Simulation summary

Ni₂AgCu₅ (No. 12), uniaxial [001] strain of +1% by HSE => calculated band gap 0.00 eV
TiMoCo₆ (No. 187) by DFT-LDA => calculated band gap 0.00 eV
MgMnSn₂O₆ (No. 146) by HSE => calculated band gap 2.40 eV
Mg₂AlSi₂ (No. 71), uniaxial [010] strain of +0.8% by HSE => calculated band gap 0.00 eV
Hf6PdSn (P3) by HSEsol => calculated band gap 0.00 eV
RbCr5S8 (C2/m), +1% biaxial strain in the (001) plane by HSE => calculated band gap 1.65 eV
NaCaIrH₆ (No. 129), -0.8% equibiaxial strain in (001) by HSE => calculated band gap 4.80 eV
Pu₂Pt₂In (No. 127) by HISS (remark: not the ground state) => calculated band gap 0.00 eV
Ti₄Mo (No. 87) by HSE => calculated band gap 0.00 eV
MnGeO₂ (No. 36), +2% equibiaxial strain in (010) by HSE => calculated band gap 2.34 eV
Ti2CdI4 (C2/m), +1.6% biaxial strain in the (001) plane, other dimensions held by GGA-PBEsol => calculated band gap 0.00 eV
Mg₂ScN (No. 166), at the lattice parameters of Mg₂InN by DFT-LDA => calculated band gap 0.00 eV